First-principles data

## monoclinic CuPdAu$_{10}$ in C2/m
r2SCAN results
density of states within about 0.4 eV of the Fermi level: 0.304 states/eV per atom

## CrAsTe in P213, neutral Te-on-As antisite, 24-atom cell
r²SCAN+rVV10 results
net spin moment of the cell: 24.98 μB
largest spin moment on one atom: 3.221 μB

## (10$\bar{1}$1) hexagonal CaPt$_{6}$B$_{2}$ surface in P6/mmm, 14.4 Å slab
HSE06 results
density of states within about 0.2 eV of the Fermi level: 0.295 states/eV per atom

## monoclinic TiCoPt$_{2}$Al$_{2}$ in Pm
HSEsol results
calculated band gap: 0.00 eV

## AgInSn2 in P4/mmm, (110) surface, 11.7 Å film
optB88-vdW results
work function: 4.19 eV

## Cd3Hg3S2Te4 in Pm, neutral Te vacancy (site 2 of 4), 24-atom cell, from the pure elements
PET-MAD-S 1.6 (machine-learned potential) results
formation energy: 1.61 eV

## tetragonal Fe$_{2}$PtAl$_{3}$ in P4/mmm
MACE-MPA-0 (machine-learned potential) results
elastic constant C44: 115.5 GPa
Poisson's ratio (Hill average): 0.305

## triclinic antimony trisulfide in P$\bar{1}$
r²SCAN+rVV10 results
calculated widest gap near the Fermi level: 2.081 eV
calculated gap between filled and empty levels: 2.081 eV
experimental value: Sb2S3 (antimonite, Pnma): band gap 1.7 eV

## tetragonal SrGaAlS$_{4}$ in P4/nbm
PBEsol results
electron effective mass: 0.37 m_e

## monoclinic MgPb$_{4}$S$_{4}$Se in Cm, substitutional I on the S site ($\mathrm{I_{S}}$) (site 4 of 4), substitution level 1/12
HSE06 results
calculated widest gap near the Fermi level: 0.835 eV
calculated gap between filled and empty levels: 0.000 eV

## monoclinic In$_{3}$GaN$_{2}$As$_{2}$ in Cm
PBEsol results
bulk modulus: 88 GPa

## double perovskite La2ZnIrO6, (010) slab, film thickness 11.5 Å
r²SCAN+D3(BJ) results
ionization potential: 4.68 eV